Simulation summary

C₂₆H₂₈CdN₄O₈ [No. 2] by r2SCAN+rVV10 shifted to the HSE06 gap => direct absorption edge (α = 1 μm⁻¹) 4.00 eV, theoretical absorption onset relative to the band gap 0.32 eV, direct absorption edge (α = 10 μm⁻¹) 4.73 eV, absorption coefficient at 589 nm from direct transitions 0.00 per μm, limiting efficiency of a 0.5-micrometre-thick solar cell based on the direct absorption spectrum 0.2 %
KNdS₂ [No. 166] by hybrid DFT (HSE06) (remark: 4f levels left out) => theoretical direct gap Eg^dir 3.65 eV
Sr₃GaAlGe₂ [No. 44] by DFT (r2SCAN) => density of states at the Fermi level 0.26 per eV per atom
YMo₃B₇ [No. 62] by DFT (r2SCAN) => Y-4d N(EF) per eV per Y atom 0.19, Mo-4d N(EF) per eV per Mo atom 0.57, B-2p N(EF) per eV per B atom 0.086
ScZrSe₃ [No. 12] by DFT (r2SCAN) => average QTAIM charge of Sc 1.73 e, average QTAIM charge of Zr 1.91 e, average QTAIM charge of Se -1.21 e
CsLiSeO3·2H2O [Cm] by DFT (r2SCAN) => Cs 5p PDOS per atom integrated over occupied states 6.0, normalized first moment of the occupied Cs 5p projected density of states about the VBM -6.71 eV, H 1s PDOS per atom integrated over occupied states 0.4, normalized first moment of the occupied H 1s projected density of states about the VBM -7.00 eV, Se 4p PDOS per atom integrated over occupied states 2.2, normalized first moment of the occupied Se 4p projected density of states about the VBM -4.38 eV
V₂(SO₄)₃ [No. 15] by r2SCAN+U => elastic modulus c11 132 GPa, elastic modulus c12 26.9 GPa, elastic modulus c13 68.1 GPa, elastic modulus c22 108 GPa, elastic modulus c23 79.2 GPa, elastic modulus c33 159 GPa
LaCuMg₂Se₄ [No. 63] by DFT (r2SCAN) => hull distance 48 meV atom⁻¹, crystal binding energy relative to isolated atoms 4.13 eV per atom, ρ 5.32 g/cm^3
SrRhO₂ [No. 63] by DFT (r2SCAN) => mean Bader basin volume V_Bader of Sr 17.0 Å3, mean Bader basin volume V_Bader of Rh 16.9 Å3, mean Bader basin volume V_Bader of O 13.3 Å3
Ca₅Ga₃ [No. 140] by DFT (r2SCAN) => unscreened plasma frequency 2.33 eV, RMS Fermi velocity 3.40 ×10⁵ m/s, product of resistivity and mean free path 32.7 ×10⁻¹⁶ Ω m², smallest principal plasma frequency 2.16 eV, maximum plasma energy ħω_p 2.63 eV, product of bulk resistivity and mean free path (ρ0λ) along the optimal axis 26.8 ×10⁻¹⁶ Ω m²
Zr₃Pd₄Bi₄ [No. 6] by hybrid DFT (HSE06) => theoretical bandgap 0.00 eV
K₂Tl₃AgBr₆ [No. 12] by r2SCAN+rVV10 => average QTAIM charge of K 0.83 e, average QTAIM charge of Tl 0.66 e, average QTAIM charge of Ag 0.53 e, average QTAIM charge of Br -0.70 e